Calculated properties

bixbyite In₂O₃(001) capped with amorphous Al₂O₃, In atom (bonded to 5 O at 2.10 to 2.39 Å; 2.5 Å from the defect's centre; 1.1 Å into the bixbyite In2O3 from the interface) at an O vacancy (charge +2; 0.1 Å into the amorphous Al2O3 from the interface) in a stack by HSE06 ΔSCF (remark: atoms' shifts narrowly missed their lab check; one small model of the interface; includes a wider rearrangement of the stack) -> core-level In 3d binding-energy shift (relative to the same atom without the defect) 1.34 eV
wurtzite ZnO, Se dopant on an O site (Se(O)), in its lowest form at each charge by hybrid DFT (HSE06) (remark: a charge isn't stable at this strain; not checked against measurements) -> transition level above the valence band top at a hydrostatic volume change of -1.5% (+1/0) 0.302 eV, transition level above the valence band top at a hydrostatic volume change of +1.5% (+1/0) 0.340 eV, transition level above the valence band top at +2% biaxial strain in the (001) plane (+1/0) 0.488 eV, transition level above the valence band top at +1% strain under uniaxial stress along [100] in the most favourable orientation (+1/0) 0.329 eV
HfSi(210) surface reaction CH₂CCHC* → CHCCHC* + H* (Si-terminated slab, cell edges b < c < a) by rev-vdW-DF2 -> C-H distance in the transition state (breaking bond) 1.78 Å, magnitude of the transition state's imaginary frequency (rigid slab) 943 cm-1, net Bader charge on the adsorbate in the transition state -2.80 e, zero-point correction to the forward barrier -0.17 eV
ordered AlSb₀.₅As₀.₅ (P-4m2), Br dopant on a Sb site (Br(Sb)), an ordered alloy, with the pure elements as reservoirs by rev-vdW-DF2 with HSE06 band edges (remark: not checked against measurements) -> formation energy with Fermi level in mid gap 0.41 eV, most stable charge with Fermi level in mid gap 2 e